Crystal, Space group, System, Functional, Remark, Result
Be2HgZnTe4, Cm, -, r²SCAN, -, volume 27.2 Å³/atom
Ba2AuSb, P4/mmm, "Sr substituting for Ba, 12.5% Sr", HISS, -, density of states within about 0.4 eV of the Fermi level 0.279 states/eV per atom
Ni4PtMo, "F-43m, No. 216", "Zn_Ni defect, 1 in every 16 substituted", r2SCAN+rVV10, -, substitution energy -0.10 eV
(110)-oriented AuIrTi4 surface, "P4/mmm, No. 123", 6.4 Å thin film, HSEsol, doubtful: it includes the strain energy of another functional's geometry, surface energy 2.40 J/m2
Au2CoLa5, "Pbam, No. 55", -, PBEsol+DMFT, -, largest lasting moment of a d shell in the paramagnet 0.070 μB; largest instantaneous moment of a d shell 1.413 μB; mass enhancement of the quasiparticles 1.021
(100)-oriented SnGa2ZnSr surface, "Imm2, No. 44", 4.5 Å thin film, rMS-RPBEl, doubtful, density of states within about 0.2 eV of the Fermi level 0.526 states/eV per atom
Al3Cu, "R-3m, No. 166", "Sn_Al defect (site 1 of 4), 1 in every 24 substituted", r2SCAN+SOC, doubtful: it includes the strain energy of another functional's geometry, substitution energy 1.23 eV
Sc6SeS5, C2/m, "(010) surface, 16.5 Å film", GGA-PBEsol, -, density of states within about 0.2 eV of the Fermi level 0.455 states/eV per atom